DFT results

At the transition-state theory on rev-vdW-DF2//r2SCAN+rVV10 level, the reaction O-H* + Si(OH)(OtBu)3 → O-Si(OH)(OtBu)2* + tBuOH (Si(OH)(OtBu)3 = tris(tert-butoxy)(hydroxy)silane) on OH-terminated amorphous SiO<sub>2</sub> (4.1 OH nm⁻²) (at a gas pressure of 10 Pa, in a 1.45 nm² simulation cell) (remark: this method missed its lab check on sticking probabilities; one patch of a glass that a learned potential made; the slab has a lower form; with estimated vibrations) shows a log10 of the site-normalized net reaction rate in s⁻¹ at 150 °C, with competing channels neglected of -5.1, a log10 of the site-normalized net reaction rate in s⁻¹ at 250 °C, with competing channels neglected of -4.4, a log10 of the site-normalized net reaction rate in s⁻¹ at 350 °C, with competing channels neglected of -4.4 and a log10 of the site-normalized net reaction rate in s⁻¹ at 450 °C, with competing channels neglected of -4.4.